Simulation summary

Q: What does PBE+D3(BJ) give for BiVS₄ (space group P2/m) (+3% biaxial strain in the (100) plane, other dimensions held) (remark: doubtful)?
A: The highest spin magnetic moment among all atomic sites is 0.344 μB.

Task: estimate the DFT-PBEsol result for MnFePtCo (space group P4mm) (-3% uniaxial strain along [001]).
Answer: volume 12.6 Å3/atom

Task: estimate the DFT-PBE result for a sheet of As₄Se₄BrClI₂.
Answer: ionization potential (IP) 5.31 eV

Q: What does PBE+D3(BJ) give for CdBe₃Te₄ (space group Cm)?
A: The harmonic mean of the directional hole effective masses is 0.364 m0.

Q: What does rSCAN give for LiPtF6 (space group R-3) (+0.75% biaxial strain in the (0001) plane)?
A: The N(E) within ~0.2 eV of E_F is 0.938 states/eV per atom, the E_strain is -0.246 meV/atom and the mean biaxial stress (tension positive) is 0.320 GPa.

Q: What does rVV10 give for Bi₅SbSe₂Te₇ (space group P3m1) (remark: doubtful: the gap is so narrow that the bands may be crossed or inverted)?
A: The computed VBM–CBM gap is 0.08 eV.

Q: What does DFT (LDA) give for WHfTe4 (space group P3m1)?
A: The N(E) within ~0.2 eV of E_F is 0.330 states/eV per atom.

Q: What does WC give for a sheet of WMoO₆ (remark: doubtful)?
A: The electron affinity χ is 7.55 eV.

Q: What does HSE06@PBE give for NaAgNb₂O₆ (space group R3)?
A: The computed VBM–CBM gap is 3.96 eV.

Q: What does PBE+D4 give for In₂GaP₂As (space group Imm2) (remark: doubtful: it includes the strain energy of another functional's geometry)?
A: The formation energy from the elements is -0.21 eV atom⁻¹.

Q: What does DFT (LDA) give for Hg2ClI (space group I4mm) (+3% uniaxial strain along [110])?
A: The lowest Γ-point phonon frequency excluding acoustic modes (imaginary reported as negative) is 20.23 cm^-1.

Task: estimate the DFT (r2SCAN) result for CSi₃O₈ (space group P3m1) (remark: doubtful: it includes the strain energy of another functional's geometry).
Answer: formation energy from the elements -2.37 eV atom⁻¹